DFT results

Compound; Case; Functional; Remark; ¹¹⁵In quadrupolar coupling constant C_Q [MHz]; Electric field gradient asymmetry parameter
a-InGaZnO₄ (low density, 5.53 g/cc); "In atom (bonded to 6 O; 3.98 Å from the defect) at an O vacancy holding one H (charge -1; as H on metal; the missing O was bonded to 4 In; nearest metals In at 1.9 Å, In at 2.0 Å, In at 2.5 Å, In at 2.7 Å and Ga at 3.6 Å)"; DFT (r2SCAN); "such values missed their lab check, which had only other elements; a learned potential made the glass; metals trap two of the electrons, and in HSE06 such forms are almost never as stable as charge +1; includes a lasting rearrangement of the glass"; 176; 0.54